Simulation summary

(101) surface of α-cristobalite SiO2 with 4.9 Q³ silanols per nm², reaction O-Si(OH)(OEt)2* + H2O → O-Si(OH)2(OEt)* + EtOH (co-reactant's ligand exchange; following O-H* + Si(OEt)4 → O-Si(OEt)3* + EtOH and then O-Si(OEt)3* + H2O → O-Si(OH)(OEt)2* + EtOH; the grafted Si is bonded to one O of the surface), in-plane supercell area of 1.63 nm²
functional: r2SCAN+rVV10
highest occupied level of the slab (after the step, with any gaseous product gone, relative to vacuum): -7.18 eV
lowest unoccupied level of the slab (after the step, with any gaseous product gone, relative to vacuum): -1.27 eV
change in the cell's outward dipole (after the step, with any gaseous product gone, from the surface before the step): 0.05 e Å